r2SCAN + Boltzmann transport with a constant mean free path gives LuRu3B2 (P6/mmm) (r2SCAN lattice parameters and atomic positions) (remark: not checked against measurements) a transverse orbital magnetoresistance Δρ/ρ (averaged over three axes, with field times mean free path at 100 T nm) of 1.6 %, a transverse orbital magnetoresistance Δρ/ρ (averaged over three axes, with field times mean free path at 1000 T nm) of 37 %, a longitudinal orbital magnetoresistance Δρ/ρ (averaged over three axes, with field times mean free path at 100 T nm) of 0.86 % and a longitudinal orbital magnetoresistance Δρ/ρ (averaged over three axes, with field times mean free path at 1000 T nm) of 16 %. r2SCAN with spin–orbit coupling + Boltzmann transport with a constant mean free path gives AuTe2I (Pmma) (r²SCAN geometry, b < c < a setting) (remark: not checked against measurements; without dispersion, so weakly bound layers or chains may lie too far apart; its Fermi surface is small, so slight doping could change this greatly) a transverse orbital magnetoresistance Δρ/ρ (averaged over three axes, with field times mean free path at 100 T nm) of 2.8 %, a transverse orbital magnetoresistance Δρ/ρ (averaged over three axes, with field times mean free path at 1000 T nm) of 150 %, a longitudinal orbital magnetoresistance Δρ/ρ (averaged over three axes, with field times mean free path at 100 T nm) of 0.36 % and a longitudinal orbital magnetoresistance Δρ/ρ (averaged over three axes, with field times mean free path at 1000 T nm) of 3.1 %. r2SCAN + Boltzmann transport with a constant mean free path gives covellite CuS (P6_3/mmc) (r2SCAN lattice parameters and atomic positions) (remark: not checked against measurements) a transverse orbital magnetoresistance Δρ/ρ (averaged over three axes, with field times mean free path at 100 T nm) of 0.78 %, a transverse orbital magnetoresistance Δρ/ρ (averaged over three axes, with field times mean free path at 1000 T nm) of 28 %, a longitudinal orbital magnetoresistance Δρ/ρ (averaged over three axes, with field times mean free path at 100 T nm) of 0.52 % and a longitudinal orbital magnetoresistance Δρ/ρ (averaged over three axes, with field times mean free path at 1000 T nm) of 5.7 %. r2SCAN + Boltzmann transport with a constant mean free path gives SnMo6S8 (R-3) (r2SCAN lattice parameters and atomic positions) (remark: not checked against measurements) a transverse orbital magnetoresistance Δρ/ρ (averaged over three axes, with field times mean free path at 100 T nm) of 2.0 %, a transverse orbital magnetoresistance Δρ/ρ (averaged over three axes, with field times mean free path at 1000 T nm) of 52 %, a longitudinal orbital magnetoresistance Δρ/ρ (averaged over three axes, with field times mean free path at 100 T nm) of 1.2 % and a longitudinal orbital magnetoresistance Δρ/ρ (averaged over three axes, with field times mean free path at 1000 T nm) of 25 %. HSE06 + Boltzmann transport with a constant mean free path predicts that BaPd2Sb2 (I4/mmm) (r2SCAN structure) (remark: not checked against measurements; without dispersion, so weakly bound layers or chains may lie too far apart) has a transverse orbital magnetoresistance Δρ/ρ (averaged over three axes, with field times mean free path at 100 T nm) of 0.74 %, a transverse orbital magnetoresistance Δρ/ρ (averaged over three axes, with field times mean free path at 1000 T nm) of 24 %, a longitudinal orbital magnetoresistance Δρ/ρ (averaged over three axes, with field times mean free path at 100 T nm) of 0.18 % and a longitudinal orbital magnetoresistance Δρ/ρ (averaged over three axes, with field times mean free path at 1000 T nm) of 7.4 %. PBEsol + Boltzmann transport with a constant mean free path predicts that IrGa2 (Cmcm) (DFT-r2SCAN optimised structure, a0 < c0 < b0) (remark: not checked against measurements) has a transverse orbital magnetoresistance Δρ/ρ (averaged over three axes, with field times mean free path at 100 T nm) of 0.66 %, a transverse orbital magnetoresistance Δρ/ρ (averaged over three axes, with field times mean free path at 1000 T nm) of 25 %, a longitudinal orbital magnetoresistance Δρ/ρ (averaged over three axes, with field times mean free path at 100 T nm) of 0.27 % and a longitudinal orbital magnetoresistance Δρ/ρ (averaged over three axes, with field times mean free path at 1000 T nm) of 8.4 %. PBEsol + Boltzmann transport with a constant mean free path gives YAgSn (P6_3mc) (r2SCAN lattice parameters and atomic positions) (remark: not checked against measurements) a transverse orbital magnetoresistance Δρ/ρ (averaged over three axes, with field times mean free path at 100 T nm) of 1.0 %, a transverse orbital magnetoresistance Δρ/ρ (averaged over three axes, with field times mean free path at 1000 T nm) of 72 %, a longitudinal orbital magnetoresistance Δρ/ρ (averaged over three axes, with field times mean free path at 100 T nm) of 0.16 % and a longitudinal orbital magnetoresistance Δρ/ρ (averaged over three axes, with field times mean free path at 1000 T nm) of 5.8 %. LAK + Boltzmann transport with a constant mean free path gives β1-NiZn (P4/mmm) (r2SCAN lattice parameters and atomic positions) (remark: not checked against measurements) a transverse orbital magnetoresistance Δρ/ρ (averaged over three axes, with field times mean free path at 100 T nm) of 0.44 %, a transverse orbital magnetoresistance Δρ/ρ (averaged over three axes, with field times mean free path at 1000 T nm) of 15 %, a longitudinal orbital magnetoresistance Δρ/ρ (averaged over three axes, with field times mean free path at 100 T nm) of 0.081 % and a longitudinal orbital magnetoresistance Δρ/ρ (averaged over three axes, with field times mean free path at 1000 T nm) of 1.8 %. r2SCAN with spin–orbit coupling + Boltzmann transport with a constant mean free path gives PdSbSe (P213) (r2SCAN structure) (remark: not checked against measurements) a transverse orbital magnetoresistance Δρ/ρ (averaged over three axes, with field times mean free path at 100 T nm) of 2.0 %, a transverse orbital magnetoresistance Δρ/ρ (averaged over three axes, with field times mean free path at 1000 T nm) of 64 %, a longitudinal orbital magnetoresistance Δρ/ρ (averaged over three axes, with field times mean free path at 100 T nm) of 0.86 % and a longitudinal orbital magnetoresistance Δρ/ρ (averaged over three axes, with field times mean free path at 1000 T nm) of 20 %. HSE06 + Boltzmann transport with a constant mean free path gives B2 CaCd (Pm-3m) (r2SCAN lattice parameters and atomic positions) (remark: not checked against measurements) a transverse orbital magnetoresistance Δρ/ρ (averaged over three axes, with field times mean free path at 100 T nm) of 1.8 %, a transverse orbital magnetoresistance Δρ/ρ (averaged over three axes, with field times mean free path at 1000 T nm) of 31 %, a longitudinal orbital magnetoresistance Δρ/ρ (averaged over three axes, with field times mean free path at 100 T nm) of 0.39 % and a longitudinal orbital magnetoresistance Δρ/ρ (averaged over three axes, with field times mean free path at 1000 T nm) of 6.1 %. r2SCAN + Boltzmann transport with a constant mean free path predicts that Ba2MgIr4Ge4 (Cmcm) (relaxed using the r2SCAN functional, b the shortest axis and c the longest) (remark: not checked against measurements) has a transverse orbital magnetoresistance Δρ/ρ (averaged over three axes, with field times mean free path at 100 T nm) of 3.6 %, a transverse orbital magnetoresistance Δρ/ρ (averaged over three axes, with field times mean free path at 1000 T nm) of 96 %, a longitudinal orbital magnetoresistance Δρ/ρ (averaged over three axes, with field times mean free path at 100 T nm) of 2.2 % and a longitudinal orbital magnetoresistance Δρ/ρ (averaged over three axes, with field times mean free path at 1000 T nm) of 37 %. r2SCAN + Boltzmann transport with a constant mean free path predicts that Pt2Mo-type VNi2 (Immm) (r2SCAN structure, axes a < b < c) (remark: not checked against measurements) has a transverse orbital magnetoresistance Δρ/ρ (averaged over three axes, with field times mean free path at 100 T nm) of 0.40 %, a transverse orbital magnetoresistance Δρ/ρ (averaged over three axes, with field times mean free path at 1000 T nm) of 16 %, a longitudinal orbital magnetoresistance Δρ/ρ (averaged over three axes, with field times mean free path at 100 T nm) of 0.33 % and a longitudinal orbital magnetoresistance Δρ/ρ (averaged over three axes, with field times mean free path at 1000 T nm) of 12 %.